Simulation summary

| Formula | Case | Functional | Remark | Result |
|---|---|---|---|---|
| Nb at the Rh/SiO₂ coincidence phase boundary, (111) plane of Rh against the O-terminated (0001) plane of α-quartz SiO₂ | 1 solute per 0.81 nm², 13:4 surface unit cell match, twist angle 13.9°, SiO₂ strain -1.5% and -1.5% | r²SCAN | not checked against measurements; an idealized interface, with no sites tried inside the SiO2; may depend strongly on the coverage | minimum segregation energy over all sites, relative to a substitutional site in bulk Rh (negative if bound) -2.36 eV |
| Zr at the coincidence-lattice interface between Rh(111) and Si-terminated 3C-SiC(111) | 1 solute per 0.75 nm², 4:3 surface unit cell match, twist angle 30°, SiC strain 0.7% and 0.7% | RPBE | not checked against measurements; an idealized interface, with no sites tried inside the SiC | minimum segregation energy over all sites, relative to a substitutional site in bulk Rh (negative if bound) -0.27 eV |
| Zn at the Σ9 (114)[1-10] symmetric tilt grain boundary in fcc Rh | substituting for Rh 1.1 Å from the boundary plane, one solute atom per 1.23 nm² | r²SCAN | this method missed its lab check | energy of the segregated solute minus that of the solute on a substitutional site in bulk Rh -0.20 eV |
| Mn dopant at the coincident-lattice interphase boundary between Rh(111) and body-centred cubic Ta(110) | area per solute 0.75 nm², surface cell ratio 6:5, relative rotation 19.5°, residual Ta strain -0.4% / -2.4% | RPBE | not checked against measurements; an idealized interface, with no sites tried inside the Ta | minimum segregation energy over all sites, relative to a substitutional site in bulk Rh (negative if bound) -0.05 eV |